Within PBEsol+DMFT, Au incorporated on the Cu sublattice in zirconium rhodium copper silicide ZrRhCuSi₂ (I4̄m2, tetragonal) (1 of 5 replaced) is found to have a largest lasting magnetic moment of any d shell in the paramagnetic regime of 0.056 Bohr magnetons and a highest instantaneous on-site magnetic moment of the d electrons of 1.135 Bohr magnetons.
Within PBEsol+DMFT, intermetallic FePtCu (Imm2, orthorhombic) is found to have a largest lasting magnetic moment of any d shell in the paramagnetic regime of 2.648 Bohr magnetons and a highest instantaneous on-site magnetic moment of the d electrons of 2.837 Bohr magnetons.
the strontium yttrium nickel germanide SrYNi₂Ge₄ (C2, monoclinic) was studied in PBEsol+DMFT, where its largest lasting magnetic moment of any d shell in the paramagnetic regime equals 0.056 Bohr magnetons and its highest instantaneous on-site magnetic moment of the d electrons equals 0.985 Bohr magnetons.
Within PBEsol+DMFT, Ni incorporated on the Co sublattice (next to 12 Co) in intermetallic Ru₂RhCo₅ (P3m1, trigonal) (20% Ni doping) is found to have a largest lasting magnetic moment of any d shell in the paramagnetic regime of 0.958 Bohr magnetons and a highest instantaneous on-site magnetic moment of the d electrons of 1.693 Bohr magnetons.
Within PBEsol+DMFT, Cl substituting for F in Cs2CaMnF6 (Fm-3m) (1 in 18) is found to have a largest lasting magnetic moment of any d shell in the paramagnetic regime of 4.930 Bohr magnetons and a highest instantaneous on-site magnetic moment of the d electrons of 4.937 Bohr magnetons.
Ba₂MnZn₂As₂O₂ (I4/mmm, tetragonal) was studied in PBEsol+DMFT, where its largest lasting magnetic moment of any d shell in the paramagnetic regime equals 4.675 Bohr magnetons and its highest instantaneous on-site magnetic moment of the d electrons equals 4.707 Bohr magnetons.
ZrTiAs₂Te₂ (Imm2, orthorhombic) was studied in PBEsol+DMFT, where its largest lasting magnetic moment of any d shell in the paramagnetic regime equals 0.072 Bohr magnetons, its highest instantaneous on-site magnetic moment of the d electrons equals 1.607 Bohr magnetons and its effective mass enhancement equals 1.051.
intermetallic ScFe₄Ga (F4̄3m, cubic) was studied in PBEsol+DMFT, where its largest lasting magnetic moment of any d shell in the paramagnetic regime equals 1.426 Bohr magnetons and its highest instantaneous on-site magnetic moment of the d electrons equals 2.197 Bohr magnetons.